According to PBE, Li₄MoFe₃P₄ in Amm2 (-2% isotropic strain within the (100) plane) has an electronic density of states near the Fermi level (within about 0.4 eV) of 0.496 states/eV per atom, a spin polarization near the Fermi level of -30.76 %, a maximum site-projected spin moment of 1.374 Bohr magnetons, a strain energy Es of 5.245 meV atom⁻¹ and a direction-averaged in-plane stress σip (positive for tension) of -2.987 GPa.
According to r2SCAN, Pb₂HfNbO₆ in P4/mmm (P4/mmm ordered phase, 67% dissimilar pairs) has an electronic density of states near the Fermi level (within about 0.4 eV) of 0.404 states/eV per atom and an energy relative to the Fm-3m ordering of 0.227 meV atom⁻¹.